DFT results

Q: What does r2SCAN + T-matrix and Boltzmann transport give for F_i in α-Ga2O3 (R-3c) (q = -1, defect density 1×10²⁰ cm⁻³, without phonon-carrier scattering) (remark: this method missed its lab check on dopants that give free carriers; the defect's scattering is probably a little low)?
A: The mean phonon-defect scattering rate from the force-constant change alone (1.5 THz) is 0.63 ns⁻¹, the mean phonon-defect scattering rate from the force-constant change alone (2 THz) is 1.9 ns⁻¹, the mean phonon-defect scattering rate from the force-constant change alone (3 THz) is 11 ns⁻¹, the mean phonon-defect scattering rate from the force-constant change alone (4 THz) is 50 ns⁻¹, the mean phonon-defect scattering rate from the force-constant change alone (6 THz) is 65 ns⁻¹ and the mean phonon-defect scattering rate from the force-constant change alone (8 THz) is 96 ns⁻¹.